According to r2SCAN, TaPt$_{6}$Zn intermetallic (#123) has a unscreened plasma energy of free electrons of 3.46 eV, a least unscreened plasma energy over polarisations of 3.40 eV, a sunlight absorbed by an opaque piece of 40 %, a daylight through a 10 nm film of 12 %, a width of hyperbolic range of 0.00 eV and a mean interband ε2 from 800 to 2500 nm of 33.
At the r2SCAN level, Hf2V3Ge (P63/mmc) shows a unscreened plasma energy of free electrons of 1.53 eV, a lowest plasmon of 9.02 eV, a sunlight absorbed by an opaque piece of 43 %, a daylight through a 10 nm film of 23 % and a mean interband ε2 from 800 to 2500 nm of 46.
At the r2SCAN+rVV10 level, strontium zinc arsenide (SrZn$_{3}$As$_{3}$) (#176) shows a unscreened plasma energy of free electrons of 2.28 eV, a least unscreened plasma energy over polarisations of 2.08 eV, a lowest plasmon of 14.12 eV, a sunlight absorbed by an opaque piece of 68 %, a daylight through a 10 nm film of 76 % and a width of hyperbolic range of 0.00 eV.
According to r2SCAN, YScAl$_{4}$ intermetallic (#216) has a unscreened plasma energy of free electrons of 3.88 eV, a lowest plasmon of 14.78 eV, a sunlight absorbed by an opaque piece of 41 %, a daylight through a 10 nm film of 15 % and a mean interband ε2 from 800 to 2500 nm of 29.
At the r2SCAN+rVV10 level, barium palladium antimonide (BaPd$_{2}$Sb$_{2}$) (#139) shows a unscreened plasma energy of free electrons of 4.95 eV, a least unscreened plasma energy over polarisations of 4.53 eV, a lowest plasmon of 11.50 eV, a plasmonic quality −ε1/ε2 at 633 nm of 0.02, a sunlight absorbed by an opaque piece of 48 % and a daylight through a 10 nm film of 37 %.
According to r2SCAN, SrAu5 (P6/mmm) has a unscreened plasma energy of free electrons of 6.25 eV, a least unscreened plasma energy over polarisations of 5.12 eV, a plasmonic quality −ε1/ε2 at 633 nm of 0.29, a sunlight absorbed by an opaque piece of 33 %, a daylight through a 10 nm film of 41 % and a width of hyperbolic range of 0.00 eV.
At the r2SCAN level, Zr3Ni3Zn (Cmcm) shows a unscreened plasma energy of free electrons of 3.21 eV, a least unscreened plasma energy over polarisations of 2.36 eV, a lowest plasmon of 15.41 eV, a plasmonic quality −ε1/ε2 at 633 nm of 0.20, a sunlight absorbed by an opaque piece of 38 % and a daylight through a 10 nm film of 23 %.
According to r2SCAN, Y$_{2}$NiIn$_{2}$Sn$_{4}$ intermetallic (#65) has a unscreened plasma energy of free electrons of 4.52 eV, a least unscreened plasma energy over polarisations of 2.56 eV, a lowest plasmon of 13.41 eV, a plasmonic quality −ε1/ε2 at 633 nm of 0.12, a sunlight absorbed by an opaque piece of 39 % and a daylight through a 10 nm film of 23 %.
At the r2SCAN+rVV10 level, RhGeS$_{3}$ (#11) shows a unscreened plasma energy of free electrons of 1.94 eV, a least unscreened plasma energy over polarisations of 1.50 eV, a lowest plasmon of 21.00 eV, an interband onset of 0.54 eV, a sunlight absorbed by an opaque piece of 57 % and a daylight through a 10 nm film of 31 %.
At the r2SCAN level, TaNb$_{3}$Ru$_{4}$ intermetallic (#123) shows a unscreened plasma energy of free electrons of 5.52 eV, a least unscreened plasma energy over polarisations of 5.02 eV, a lowest plasmon of 10.36 eV, a sunlight absorbed by an opaque piece of 39 %, a daylight through a 10 nm film of 16 % and a width of hyperbolic range of 0.00 eV.
At the r2SCAN level, Sc$_{6}$AuZn$_{5}$ intermetallic (#65) shows a unscreened plasma energy of free electrons of 3.55 eV, a least unscreened plasma energy over polarisations of 2.93 eV, a lowest plasmon of 13.06 eV, a sunlight absorbed by an opaque piece of 48 %, a daylight through a 10 nm film of 32 % and a width of hyperbolic range of 0.00 eV.
At the r2SCAN level, Rh$_{3}$Ir$_{7}$ intermetallic (#12) shows a unscreened plasma energy of free electrons of 8.78 eV, a least unscreened plasma energy over polarisations of 8.04 eV, a plasmonic quality −ε1/ε2 at 633 nm of 0.68, a sunlight absorbed by an opaque piece of 19 %, a daylight through a 10 nm film of 8 % and a width of hyperbolic range of 0.00 eV.
At the r2SCAN level, copper tin sulfide (Cu$_{4}$Sn$_{2}$S$_{5}$) (#166) shows a unscreened plasma energy of free electrons of 2.57 eV, a least unscreened plasma energy over polarisations of 1.85 eV, a lowest plasmon of 17.42 eV, a sunlight absorbed by an opaque piece of 59 %, a daylight through a 10 nm film of 35 % and a width of hyperbolic range of 0.00 eV.
According to r2SCAN, magnesium nickel arsenide (MgNiAs) (#166) has a unscreened plasma energy of free electrons of 4.30 eV, a least unscreened plasma energy over polarisations of 4.15 eV, a lowest plasmon of 17.30 eV, a sunlight absorbed by an opaque piece of 56 %, a daylight through a 10 nm film of 46 % and a width of hyperbolic range of 0.00 eV.
At the r2SCAN level, Ca$_{3}$Au$_{2}$Zn$_{9}$ intermetallic (#71) shows a unscreened plasma energy of free electrons of 4.68 eV, a least unscreened plasma energy over polarisations of 4.28 eV, a lowest plasmon of 11.21 eV, a plasmonic quality −ε1/ε2 at 633 nm of 0.90, a sunlight absorbed by an opaque piece of 27 % and a daylight through a 10 nm film of 27 %.
At the r2SCAN level, HfNb2Sn (P4/mmm) shows a unscreened plasma energy of free electrons of 4.23 eV, a least unscreened plasma energy over polarisations of 4.16 eV, a lowest plasmon of 18.76 eV, a sunlight absorbed by an opaque piece of 40 %, a daylight through a 10 nm film of 17 % and a width of hyperbolic range of 0.00 eV.
According to r2SCAN, YCo4Ge6 (I-42m) has a unscreened plasma energy of free electrons of 2.75 eV, a least unscreened plasma energy over polarisations of 1.68 eV, a lowest plasmon of 18.33 eV, a sunlight absorbed by an opaque piece of 52 %, a daylight through a 10 nm film of 18 % and a width of hyperbolic range of 0.00 eV.
According to r2SCAN, LaMgIn$_{5}$ intermetallic (#123) has a unscreened plasma energy of free electrons of 5.44 eV, a lowest plasmon of 11.51 eV, a plasmonic quality −ε1/ε2 at 633 nm of 1.0, a sunlight absorbed by an opaque piece of 25 %, a daylight through a 10 nm film of 25 % and a width of hyperbolic range of 0.00 eV.
At the r2SCAN level, Ru5Pt (P-62m) shows a unscreened plasma energy of free electrons of 5.18 eV, a least unscreened plasma energy over polarisations of 4.36 eV, a lowest plasmon of 10.01 eV, a plasmonic quality −ε1/ε2 at 633 nm of 0.25, a sunlight absorbed by an opaque piece of 26 % and a daylight through a 10 nm film of 7 %.
According to r2SCAN, Sr$_{2}$Cu$_{4}$GeAs$_{3}$ (#115) has a unscreened plasma energy of free electrons of 3.03 eV, a least unscreened plasma energy over polarisations of 2.19 eV, a lowest plasmon of 14.59 eV, a sunlight absorbed by an opaque piece of 48 %, a daylight through a 10 nm film of 53 % and a width of hyperbolic range of 0.20 eV.
According to r2SCAN, Ba$_{3}$Zn$_{2}$In$_{3}$ intermetallic (#63) has a unscreened plasma energy of free electrons of 2.48 eV, a least unscreened plasma energy over polarisations of 1.91 eV, a lowest plasmon of 9.44 eV, a sunlight absorbed by an opaque piece of 48 %, a daylight through a 10 nm film of 30 % and a width of hyperbolic range of 0.00 eV.
According to r2SCAN, AgZnGa$_{6}$ intermetallic (#12) has a unscreened plasma energy of free electrons of 6.64 eV, a least unscreened plasma energy over polarisations of 5.70 eV, a lowest plasmon of 13.35 eV, a plasmonic quality −ε1/ε2 at 633 nm of 0.98, a sunlight absorbed by an opaque piece of 19 % and a daylight through a 10 nm film of 11 %.
According to r2SCAN, Sr3Pt2P3 (Cmcm) has a unscreened plasma energy of free electrons of 2.50 eV, a least unscreened plasma energy over polarisations of 1.18 eV, a lowest plasmon of 14.53 eV, a sunlight absorbed by an opaque piece of 61 %, a daylight through a 10 nm film of 41 % and a width of hyperbolic range of 0.54 eV.
According to r2SCAN, TiP-type HfP has a unscreened plasma energy of free electrons of 3.37 eV, a least unscreened plasma energy over polarisations of 2.57 eV, a lowest plasmon of 19.93 eV, a plasmonic quality −ε1/ε2 at 633 nm of 0.09, a sunlight absorbed by an opaque piece of 44 % and a daylight through a 10 nm film of 26 %.
According to r2SCAN, MoPt$_{6}$Al intermetallic (#123) has a unscreened plasma energy of free electrons of 3.36 eV, a least unscreened plasma energy over polarisations of 2.56 eV, a sunlight absorbed by an opaque piece of 38 %, a daylight through a 10 nm film of 11 %, a width of hyperbolic range of 0.00 eV and a mean interband ε2 from 800 to 2500 nm of 42.
According to r2SCAN, SrZnAl$_{2}$ intermetallic (#63) has a unscreened plasma energy of free electrons of 4.21 eV, a lowest plasmon of 11.82 eV, a sunlight absorbed by an opaque piece of 42 %, a daylight through a 10 nm film of 18 %, a width of hyperbolic range of 0.00 eV and a mean interband ε2 from 800 to 2500 nm of 26.
According to r2SCAN, Ag$_{12}$Zn$_{3}$Ga intermetallic (#123) has a unscreened plasma energy of free electrons of 7.68 eV, a least unscreened plasma energy over polarisations of 7.37 eV, a plasmonic quality −ε1/ε2 at 633 nm of 2.6, a sunlight absorbed by an opaque piece of 13 %, a daylight through a 10 nm film of 39 % and a width of hyperbolic range of 0.00 eV.
At the r2SCAN level, RhZn$_{2}$Al intermetallic (#139) shows a unscreened plasma energy of free electrons of 5.97 eV, a least unscreened plasma energy over polarisations of 4.45 eV, a lowest plasmon of 15.94 eV, a sunlight absorbed by an opaque piece of 46 %, a daylight through a 10 nm film of 32 % and a width of hyperbolic range of 0.00 eV.
At the r2SCAN level, yttrium cobalt germanide (Y$_{2}$CoGe$_{4}$) (#38) shows a unscreened plasma energy of free electrons of 3.69 eV, a least unscreened plasma energy over polarisations of 2.37 eV, a lowest plasmon of 16.29 eV, a sunlight absorbed by an opaque piece of 49 %, a daylight through a 10 nm film of 25 % and a width of hyperbolic range of 0.00 eV.
According to r2SCAN+rVV10, tin bismuth antimonide (SnBiSb$_{2}$) (#123) has a unscreened plasma energy of free electrons of 8.46 eV, a least unscreened plasma energy over polarisations of 8.20 eV, a lowest plasmon of 5.11 eV, a plasmonic quality −ε1/ε2 at 633 nm of 2.5, a sunlight absorbed by an opaque piece of 10 % and a daylight through a 10 nm film of 17 %.
According to r2SCAN, CaIrGaAl$_{3}$ intermetallic (#51) has a unscreened plasma energy of free electrons of 4.02 eV, a least unscreened plasma energy over polarisations of 3.19 eV, a lowest plasmon of 15.65 eV, a sunlight absorbed by an opaque piece of 48 %, a daylight through a 10 nm film of 15 % and a width of hyperbolic range of 0.00 eV.
At the r2SCAN level, Zr$_{5}$Si$_{2}$Bi$_{2}$ (#64) shows a unscreened plasma energy of free electrons of 2.16 eV, a least unscreened plasma energy over polarisations of 1.65 eV, a lowest plasmon of 17.07 eV, a sunlight absorbed by an opaque piece of 48 %, a daylight through a 10 nm film of 30 % and a width of hyperbolic range of 0.00 eV.